Relaxed structures from a DFT study of the Si vacancy at the Frank partial of vacancy type in Si (Fd-3m)

They can include metastable forms and reference structures, such as a clean host or a free molecule. Learned potentials proposed many of the starting structures, and made any amorphous part.

The defect in the dipole's cell (Si615), relaxed in r2SCAN:
615
Lattice="21.269 -20.057 -2.2998 19.0102 20.057 1.6686 0 0 15.3992" pbc="T T T"
Si 34.03 -6.047 -0.574
Si 34.033 -3.652 -0.587
Si 29.583 -3.139 -0.59
Si 36.268 -2.79 -0.603
Si 31.85 -7.042 -0.534
Si 22.986 -13.384 -0.358
Si 23.02 -11.031 -0.365
Si 29.71 -10.596 -0.445
Si 25.249 -10.159 -0.395
Si 25.286 -7.799 -0.398
Si 20.731 -7.299 -0.36
Si 27.477 -6.801 -0.44
Si 20.733 -4.991 -0.36
Si 27.514 -4.425 -0.429
Si 22.931 -4.211 -0.372
Si 18.63 -1.133 -0.374
Si 18.417 -17.28 -0.323
Si 20.695 -16.526 -0.338
Si 20.728 -14.175 -0.335
Si 16.154 -13.337 -0.291
Si 16.182 -10.974 -0.29
Si 18.466 -10.348 -0.326
Si 18.491 -8.028 -0.338
Si 14.02 -6.884 -0.293
Si 14.046 -4.547 -0.332
Si 16.354 -4.168 -0.348
Si 22.755 -1.932 -0.315
Si 24.849 -1.088 -0.273
Si 11.752 -9.725 -0.19
Si 11.73 -7.332 -0.161
Si 24.798 1.182 -0.2
Si 7.36 -6.052 -0.083
Si 7.395 -3.634 -0.042
Si 9.667 -2.886 -0.047
Si 0.563 0.393 0.034
Si 2.814 -0.379 0.051
Si 7.317 0.44 0.131
Si 27.055 1.439 0.071
Si 9.556 -0.348 0.243
Si 30.61 0.352 1.174
Si 32.888 -2.869 1.338
Si 13.199 -1.365 1.268
Si 32.876 -0.436 1.259
Si 39.684 -0.379 1.318
Si 37.428 0.392 1.307
Si 30.703 -6.3 1.394
Si 30.698 -3.855 1.368
Si 15.478 -1.138 1.423
Si 30.542 2.864 1.399
Si 32.826 3.633 1.393
Si 32.884 6.049 1.42
Si 26.363 -13.255 1.537
Si 26.391 -10.878 1.524
Si 28.572 -9.879 1.485
Si 28.609 -7.488 1.479
Si 24.12 -7.135 1.534
Si 24.131 -4.807 1.54
Si 26.318 -3.879 1.514
Si 15.466 1.128 1.519
Si 28.53 7.334 1.496
Si 28.516 9.729 1.525
Si 21.85 -17.287 1.583
Si 24.111 -16.489 1.572
Si 17.299 -14.131 1.622
Si 24.133 -14.125 1.563
Si 19.579 -13.426 1.594
Si 19.614 -11.086 1.592
Si 21.868 -10.315 1.565
Si 15.073 -10.131 1.642
Si 21.896 -7.981 1.559
Si 15.092 -7.775 1.626
Si 17.388 -7.252 1.591
Si 17.427 -4.95 1.578
Si 19.65 -4.222 1.571
Si 12.975 -3.652 1.59
Si 19.647 -1.915 1.563
Si 26.106 -1.592 1.604
Si 21.794 -1.135 1.625
Si 17.578 1.948 1.595
Si 23.911 4.206 1.604
Si 26.192 4.644 1.616
Si 26.232 6.959 1.593
Si 21.781 8.045 1.642
Si 21.796 10.364 1.644
Si 24.076 10.989 1.612
Si 24.093 13.349 1.624
Si 12.789 -10.705 1.715
Si 21.791 1.165 1.688
Si 17.364 4.224 1.67
Si 12.778 4.413 1.735
Si 19.56 5.006 1.657
Si 19.546 7.313 1.667
Si 14.992 7.801 1.71
Si 15.022 10.162 1.718
Si 17.249 11.041 1.685
Si 17.278 13.394 1.689
Si 19.533 14.188 1.665
Si 19.561 16.539 1.676
Si 21.835 17.294 1.665
Si 8.416 -6.997 1.825
Si 10.661 -6.37 1.787
Si 10.669 -3.949 1.835
Si 23.951 1.929 1.778
Si 12.803 6.79 1.753
Si 10.559 10.604 1.778
Si 3.977 -3.548 1.914
Si 6.25 -2.801 1.901
Si 3.99 2.802 1.947
Si 10.694 3.143 1.931
Si 6.227 3.661 1.936
Si 6.236 6.056 1.91
Si 8.415 7.055 1.878
Si 6.198 -0.387 2.031
Si 3.957 0.409 1.985
Si 27.417 0.274 2.155
Si 10.578 0.677 2.226
Si 29.483 -0.549 3.087
Si 12.627 -0.115 3.135
Si 36.268 -2.791 3.242
Si 36.274 -0.397 3.218
Si 34.022 0.395 3.19
Si 31.855 -7.056 3.302
Si 34.03 -6.05 3.272
Si 34.035 -3.653 3.257
Si 29.522 -3.077 3.279
Si 33.991 2.81 3.294
Si 36.269 3.561 3.275
Si 29.71 -10.597 3.404
Si 27.473 -6.796 3.414
Si 27.498 -4.42 3.432
Si 16.476 -1.9 3.368
Si 14.252 1.582 3.438
Si 29.385 3.765 3.363
Si 29.503 6.261 3.397
Si 31.774 6.935 3.356
Si 18.419 -17.28 3.521
Si 20.696 -16.525 3.509
Si 20.729 -14.175 3.512
Si 22.987 -13.384 3.49
Si 16.159 -13.329 3.55
Si 23.021 -11.032 3.484
Si 18.479 -10.33 3.52
Si 25.25 -10.159 3.454
Si 18.514 -8.004 3.51
Si 25.285 -7.799 3.451
Si 20.76 -7.258 3.487
Si 20.785 -4.937 3.487
Si 14.044 -4.549 3.516
Si 16.352 -4.169 3.5
Si 22.999 -4.125 3.477
Si 22.903 -1.812 3.544
Si 18.62 -1.133 3.469
Si 18.598 1.166 3.523
Si 25.532 1.459 3.474
Si 26.989 3.515 3.528
Si 25.163 7.792 3.54
Si 25.166 10.132 3.532
Si 27.443 10.67 3.463
Si 16.192 -10.962 3.557
Si 14.019 -6.885 3.555
Si 25.042 -0.918 3.557
Si 20.748 1.937 3.585
Si 13.98 3.863 3.634
Si 20.661 4.243 3.574
Si 16.167 4.816 3.606
Si 22.875 4.966 3.559
Si 16.16 7.143 3.627
Si 22.881 7.265 3.564
Si 18.384 7.995 3.598
Si 18.401 10.328 3.604
Si 13.879 10.884 3.648
Si 20.653 11.102 3.576
Si 13.903 13.262 3.644
Si 20.681 13.441 3.584
Si 16.13 14.136 3.617
Si 22.958 14.146 3.559
Si 16.149 16.5 3.617
Si 18.407 17.301 3.604
Si 11.751 -9.727 3.655
Si 11.73 -7.335 3.685
Si 11.665 7.489 3.689
Si 11.7 9.879 3.69
Si 7.36 -6.053 3.767
Si 7.395 -3.635 3.808
Si 9.667 -2.886 3.802
Si 9.548 3.891 3.85
Si 9.557 6.322 3.801
Si 2.813 -0.379 3.898
Si 0.561 0.393 3.878
Si 7.364 2.876 3.864
Si 7.317 0.44 3.982
Si 9.555 -0.348 4.093
Si 13.198 -1.367 5.117
Si 32.894 -0.436 5.091
Si 30.602 0.351 5.065
Si 37.433 0.392 5.145
Si 30.711 -6.319 5.221
Si 30.718 -3.886 5.175
Si 32.895 -2.87 5.178
Si 39.687 -0.379 5.162
Si 32.825 3.634 5.225
Si 28.571 -9.879 5.334
Si 28.608 -7.489 5.328
Si 15.477 -1.14 5.271
Si 30.536 2.869 5.26
Si 32.888 6.053 5.263
Si 28.536 7.333 5.338
Si 21.85 -17.286 5.431
Si 24.111 -16.489 5.421
Si 24.133 -14.126 5.412
Si 19.58 -13.423 5.44
Si 26.362 -13.256 5.387
Si 19.616 -11.082 5.439
Si 26.391 -10.879 5.374
Si 21.871 -10.31 5.411
Si 21.902 -7.975 5.408
Si 17.407 -7.233 5.437
Si 24.127 -7.126 5.382
Si 17.442 -4.934 5.422
Si 24.14 -4.794 5.398
Si 19.666 -4.211 5.413
Si 26.319 -3.837 5.373
Si 12.975 -3.654 5.439
Si 19.66 -1.906 5.391
Si 21.809 -1.131 5.447
Si 15.466 1.125 5.366
Si 21.921 1.165 5.437
Si 17.578 1.946 5.436
Si 24.136 1.886 5.418
Si 28.515 9.728 5.366
Si 17.299 -14.129 5.466
Si 15.109 -10.091 5.49
Si 15.115 -7.745 5.473
Si 26.174 -1.528 5.497
Si 17.367 4.223 5.516
Si 23.936 4.17 5.487
Si 26.217 4.577 5.491
Si 19.565 5.005 5.502
Si 26.252 6.909 5.453
Si 19.547 7.312 5.517
Si 21.783 8.042 5.493
Si 21.798 10.361 5.495
Si 17.247 11.042 5.534
Si 24.077 10.988 5.465
Si 24.093 13.348 5.476
Si 17.276 13.395 5.537
Si 19.532 14.189 5.514
Si 19.559 16.539 5.524
Si 21.834 17.295 5.514
Si 12.835 -10.646 5.564
Si 10.661 -6.371 5.635
Si 12.777 4.416 5.584
Si 12.8 6.794 5.601
Si 14.99 7.803 5.559
Si 15.02 10.164 5.566
Si 10.561 10.596 5.62
Si 8.416 -7 5.673
Si 10.669 -3.951 5.684
Si 8.414 7.055 5.727
Si 3.976 -3.547 5.763
Si 6.249 -2.801 5.75
Si 3.956 0.409 5.834
Si 3.989 2.802 5.796
Si 10.694 3.144 5.781
Si 6.226 3.661 5.786
Si 6.235 6.056 5.76
Si 6.197 -0.387 5.882
Si 27.878 0.017 6.023
Si 10.577 0.678 6.075
Si 29.783 -0.806 7.017
Si 12.626 -0.115 6.983
Si 34.05 0.392 7.024
Si 31.854 -7.051 7.149
Si 34.032 -6.052 7.121
Si 34.039 -3.657 7.102
Si 36.272 -2.791 7.089
Si 36.296 -0.397 7.059
Si 33.994 2.809 7.132
Si 36.272 3.563 7.118
Si 29.64 -3.224 7.151
Si 16.491 -1.894 7.211
Si 29.609 3.985 7.214
Si 29.619 6.4 7.246
Si 31.861 7.022 7.206
Si 22.986 -13.382 7.339
Si 23.021 -11.029 7.332
Si 29.709 -10.595 7.253
Si 25.25 -10.156 7.303
Si 25.287 -7.795 7.301
Si 20.745 -7.287 7.338
Si 27.474 -6.789 7.264
Si 20.749 -4.978 7.339
Si 27.515 -4.409 7.283
Si 16.361 -4.163 7.345
Si 22.951 -4.197 7.33
Si 18.639 -1.132 7.306
Si 18.658 1.168 7.328
Si 14.25 1.582 7.282
Si 27.444 10.666 7.31
Si 18.419 -17.279 7.369
Si 20.696 -16.524 7.358
Si 20.728 -14.173 7.361
Si 16.176 -13.322 7.404
Si 16.197 -10.958 7.407
Si 18.479 -10.336 7.371
Si 18.504 -8.016 7.36
Si 14.027 -6.875 7.404
Si 14.052 -4.54 7.365
Si 22.823 -1.913 7.372
Si 24.941 -1.08 7.416
Si 20.827 1.934 7.358
Si 27.311 3.693 7.418
Si 20.655 4.235 7.422
Si 22.862 4.947 7.411
Si 22.891 7.251 7.404
Si 25.172 7.774 7.385
Si 18.383 7.995 7.446
Si 25.169 10.119 7.378
Si 20.653 11.102 7.424
Si 20.68 13.441 7.432
Si 22.957 14.147 7.408
Si 11.762 -9.712 7.506
Si 11.736 -7.323 7.536
Si 24.932 1.186 7.486
Si 13.981 3.864 7.481
Si 16.169 4.816 7.451
Si 16.159 7.144 7.474
Si 11.664 7.489 7.54
Si 11.699 9.88 7.538
Si 18.4 10.328 7.453
Si 13.878 10.883 7.497
Si 13.903 13.26 7.492
Si 16.13 14.136 7.465
Si 16.149 16.5 7.463
Si 18.406 17.301 7.452
Si 7.36 -6.053 7.615
Si 7.395 -3.635 7.657
Si 9.667 -2.886 7.651
Si 2.812 -0.378 7.746
Si 0.561 0.394 7.726
Si 7.363 2.876 7.714
Si 9.547 3.891 7.7
Si 9.556 6.322 7.651
Si 7.317 0.44 7.833
Si 27.206 1.398 7.757
Si 9.557 -0.348 7.944
Si 30.777 0.346 8.887
Si 32.923 -2.88 9.039
Si 13.204 -1.364 8.963
Si 32.995 -0.441 8.957
Si 39.691 -0.378 9.013
Si 37.441 0.393 8.996
Si 30.73 -6.352 9.099
Si 30.763 -3.938 9.078
Si 15.484 -1.139 9.113
Si 30.609 2.902 9.096
Si 32.876 3.652 9.083
Si 32.912 6.074 9.116
Si 26.361 -13.255 9.237
Si 26.39 -10.878 9.224
Si 28.571 -9.879 9.185
Si 28.608 -7.489 9.18
Si 24.126 -7.131 9.235
Si 24.135 -4.802 9.248
Si 26.322 -3.845 9.228
Si 19.649 -1.915 9.241
Si 15.489 1.127 9.193
Si 17.608 1.945 9.249
Si 28.552 7.359 9.193
Si 28.523 9.746 9.221
Si 21.846 -17.286 9.283
Si 24.108 -16.488 9.272
Si 17.309 -14.125 9.322
Si 24.131 -14.125 9.262
Si 19.587 -13.422 9.293
Si 19.619 -11.082 9.291
Si 21.873 -10.312 9.263
Si 15.108 -10.093 9.34
Si 21.899 -7.979 9.259
Si 15.112 -7.747 9.324
Si 17.402 -7.238 9.287
Si 17.431 -4.939 9.273
Si 19.651 -4.221 9.265
Si 12.977 -3.65 9.288
Si 21.797 -1.143 9.294
Si 21.758 1.157 9.338
Si 23.948 4.194 9.336
Si 26.248 4.58 9.342
Si 19.558 5 9.349
Si 26.264 6.913 9.307
Si 21.786 8.037 9.333
Si 21.799 10.357 9.339
Si 24.078 10.985 9.309
Si 24.093 13.347 9.322
Si 12.834 -10.645 9.415
Si 26.107 -1.549 9.373
Si 23.903 1.922 9.403
Si 17.364 4.218 9.362
Si 12.778 4.414 9.432
Si 19.549 7.308 9.361
Si 14.99 7.802 9.408
Si 15.02 10.162 9.415
Si 17.247 11.042 9.383
Si 17.276 13.395 9.385
Si 19.531 14.189 9.362
Si 19.559 16.54 9.373
Si 21.833 17.296 9.363
Si 8.417 -6.993 9.524
Si 10.663 -6.366 9.486
Si 10.672 -3.947 9.533
Si 12.801 6.793 9.45
Si 10.56 10.599 9.469
Si 3.975 -3.546 9.611
Si 6.249 -2.801 9.6
Si 3.987 2.802 9.647
Si 10.695 3.143 9.63
Si 6.225 3.661 9.636
Si 6.234 6.056 9.61
Si 8.414 7.056 9.577
Si 6.195 -0.388 9.731
Si 3.953 0.408 9.685
Si 27.709 0.153 9.767
Si 10.588 0.677 9.928
Si 29.714 -0.682 10.724
Si 12.645 -0.108 10.832
Si 36.284 -2.792 10.945
Si 36.323 -0.397 10.924
Si 34.094 0.401 10.895
Si 31.869 -7.074 11.018
Si 34.04 -6.056 10.976
Si 34.054 -3.661 10.963
Si 29.595 -3.153 10.966
Si 34.019 2.817 10.994
Si 36.288 3.567 10.975
Si 29.71 -10.599 11.103
Si 27.475 -6.793 11.117
Si 27.509 -4.414 11.133
Si 16.478 -1.899 11.061
Si 14.283 1.584 11.124
Si 29.613 3.974 11.055
Si 29.619 6.396 11.094
Si 31.862 7.023 11.057
Si 18.419 -17.279 11.23
Si 20.696 -16.525 11.214
Si 20.728 -14.174 11.215
Si 22.986 -13.384 11.191
Si 23.02 -11.031 11.185
Si 18.475 -10.341 11.221
Si 25.25 -10.158 11.155
Si 18.498 -8.022 11.211
Si 25.286 -7.799 11.153
Si 20.737 -7.296 11.188
Si 20.737 -4.988 11.189
Si 14.045 -4.545 11.216
Si 16.352 -4.168 11.197
Si 22.937 -4.209 11.179
Si 22.777 -1.928 11.236
Si 18.622 -1.134 11.155
Si 18.574 1.166 11.2
Si 20.714 1.939 11.25
Si 25.171 7.786 11.231
Si 25.17 10.129 11.226
Si 27.446 10.676 11.162
Si 16.173 -13.325 11.255
Si 16.193 -10.961 11.259
Si 14.022 -6.879 11.255
Si 24.885 -1.102 11.287
Si 27.309 3.688 11.277
Si 13.982 3.861 11.329
Si 20.652 4.243 11.269
Si 16.166 4.811 11.298
Si 22.863 4.971 11.255
Si 16.161 7.14 11.322
Si 22.884 7.269 11.256
Si 18.385 7.993 11.292
Si 18.4 10.326 11.301
Si 13.879 10.882 11.347
Si 20.652 11.101 11.27
Si 13.905 13.259 11.342
Si 20.679 13.44 11.28
Si 16.131 14.135 11.315
Si 22.956 14.148 11.255
Si 16.151 16.499 11.313
Si 18.408 17.301 11.302
Si 11.758 -9.714 11.358
Si 11.732 -7.326 11.386
Si 24.857 1.164 11.372
Si 11.665 7.489 11.388
Si 11.699 9.88 11.388
Si 7.361 -6.052 11.467
Si 7.396 -3.634 11.508
Si 9.668 -2.885 11.502
Si 9.548 3.891 11.549
Si 9.557 6.322 11.499
Si 2.809 -0.378 11.599
Si 0.556 0.393 11.581
Si 27.123 1.402 11.634
Si 7.364 2.876 11.563
Si 7.318 0.439 11.68
Si 9.559 -0.348 11.792
Si 30.721 0.358 12.698
Si 13.209 -1.362 12.817
Si 32.954 -0.432 12.783
Si 30.719 -6.325 12.933
Si 30.734 -3.894 12.898
Si 32.909 -2.87 12.879
Si 39.689 -0.379 12.874
Si 37.438 0.393 12.867
Si 30.6 2.903 12.945
Si 32.869 3.651 12.935
Si 28.574 -9.883 13.034
Si 28.614 -7.495 13.026
Si 15.489 -1.139 12.973
Si 32.909 6.071 12.968
Si 28.546 7.354 13.041
Si 21.851 -17.286 13.134
Si 24.111 -16.488 13.123
Si 24.133 -14.125 13.113
Si 19.578 -13.427 13.145
Si 26.363 -13.256 13.087
Si 19.612 -11.088 13.143
Si 26.391 -10.879 13.074
Si 21.868 -10.317 13.114
Si 21.893 -7.983 13.11
Si 17.396 -7.244 13.139
Si 24.12 -7.135 13.084
Si 17.424 -4.945 13.125
Si 24.125 -4.807 13.095
Si 19.642 -4.225 13.116
Si 26.312 -3.851 13.078
Si 12.977 -3.65 13.14
Si 19.621 -1.919 13.097
Si 15.476 1.127 13.068
Si 17.589 1.946 13.142
Si 28.52 9.742 13.07
Si 17.297 -14.132 13.175
Si 15.101 -10.1 13.191
Si 15.106 -7.754 13.175
Si 26.076 -1.558 13.227
Si 21.76 -1.144 13.152
Si 21.699 1.156 13.196
Si 17.359 4.221 13.213
Si 23.931 4.205 13.18
Si 26.231 4.595 13.185
Si 19.551 5.005 13.196
Si 26.253 6.925 13.153
Si 19.545 7.313 13.213
Si 21.779 8.049 13.184
Si 21.795 10.366 13.189
Si 17.248 11.04 13.233
Si 24.075 10.995 13.155
Si 17.276 13.394 13.236
Si 24.092 13.353 13.17
Si 19.532 14.188 13.212
Si 19.558 16.539 13.224
Si 21.833 17.294 13.213
Si 12.828 -10.653 13.266
Si 10.662 -6.369 13.338
Si 23.828 1.935 13.252
Si 12.779 4.413 13.282
Si 12.801 6.794 13.3
Si 14.992 7.8 13.257
Si 15.02 10.162 13.265
Si 10.567 10.584 13.328
Si 8.417 -6.998 13.376
Si 10.671 -3.948 13.385
Si 6.249 -2.8 13.45
Si 8.415 7.053 13.426
Si 3.976 -3.547 13.462
Si 3.955 0.408 13.534
Si 3.987 2.802 13.496
Si 10.695 3.143 13.48
Si 6.225 3.661 13.485
Si 6.234 6.055 13.459
Si 6.197 -0.387 13.58
Si 27.67 0.148 13.633
Si 10.581 0.677 13.775
Si 29.683 -0.674 14.557
Si 12.631 -0.114 14.683
Si 36.277 -0.396 14.779
Si 34.023 0.394 14.755
Si 36.269 3.561 14.83
Si 16.484 -1.898 14.923
Si 33.99 2.81 14.853
Si 29.589 3.966 14.905
Si 29.607 6.387 14.945
Si 31.851 7.013 14.908
Si 14.257 1.583 14.985
Si 27.443 10.668 15.014
Si 18.601 1.168 15.08
Si 20.75 1.942 15.147
Si 27.278 3.717 15.12
Si 20.637 4.245 15.117
Si 22.838 4.98 15.094
Si 22.875 7.276 15.106
Si 25.156 7.804 15.071
Si 18.384 7.994 15.146
Si 25.163 10.14 15.071
Si 20.653 11.102 15.123
Si 20.68 13.441 15.132
Si 22.957 14.147 15.107
Si 13.981 3.864 15.182
Si 16.169 4.815 15.154
Si 16.16 7.143 15.175
Si 11.666 7.486 15.243
Si 11.701 9.877 15.248
Si 18.4 10.328 15.152
Si 13.88 10.881 15.2
Si 13.906 13.259 15.198
Si 16.132 14.135 15.169
Si 16.152 16.499 15.171
Si 18.409 17.3 15.156
Si 7.364 2.876 15.413
Si 9.548 3.891 15.399
Si 9.557 6.322 15.35
